Computed values

* HfMn₇Co₁₆Si₈ (Fm3̄m), (110) surface: r²SCAN surface energy γ 2.35 J m-2
* PbSnS2 (R-3m), (01-18) surface: r2SCAN+rVV10 (remark: perhaps lowered by a distortion) surface energy γ 0.32 J m-2
* YSc₂Ge (P2₁/c): r²SCAN cell volume per atom 23.7 Å³ per atom
* RbMgNbO4 (Pna21): HSE calculated band gap 5.92 eV
* CuNiRu₂O₆ (P1̄): r2SCAN+U theoretical density 6.67 g cm⁻³, energy relative to competing phases 169 meV/atom
* Y₂Mn₂O₅ (Pnma): HSE ΔH_f -2.88 eV/atom
* Cr6PdGa4 (I4/mmm): r²SCAN theoretical density 7.69 g cm⁻³, energy relative to competing phases 43 meV/atom, cohesive energy 3.46 eV/atom, DOS(E_F) 0.36 per eV per atom
* Ta₂PtSn₃ (P2/m): r²SCAN cell volume per atom 22.8 Å³ per atom
* MnMo₃N₂ (Imm2): r²SCAN shear modulus of elasticity 121 GPa, Young's modulus E 314 GPa
* ZnTiSb₂O₆ (Pc): r2SCAN+rVV10 calculated band gap 2.45 eV
* Mg₂Ti₂Se₅ (C2/m): r2SCAN+rVV10 maximum on-site magnetic moment 0.57 μ_B, saturation magnetisation μ_0M_s 0.00 T, modulus of the electron spin polarization P(E_F) 6 %
* K8MnGa4Al3O16(OH)4 (P1): r²SCAN calculated band gap 0.71 eV
* InWO₃ (C2/m): r²SCAN net magnetization 0.00 μB per atom
* lanthanum fluoride (Pnma): r²SCAN theoretical density 5.69 g cm⁻³, energy relative to competing phases 12 meV/atom, cohesive energy 6.14 eV/atom [experiment: LaF3 (P-3c1): density = 5.941 g/cm³ (single crystal), cohesive energy = 6.13 eV per atom (heats of formation)]
* In₂MoO₆ (P2/c): r2SCAN+rVV10 calculated band gap 2.62 eV
* Ir₂Si₃ (Pca2₁): r²SCAN theoretical density 10.82 g cm⁻³, energy relative to competing phases 182 meV/atom, cohesive energy 6.15 eV/atom, DOS(E_F) 0.06 per eV per atom